Computed values

Mg6S5Se (C2/m), As substituting for S (site 2 of 3), 1 in 20 by DFT (r2SCAN) -> net spin magnetization integrated over the cell 1 Bohr magnetons, maximum site-projected spin moment 0.416 Bohr magnetons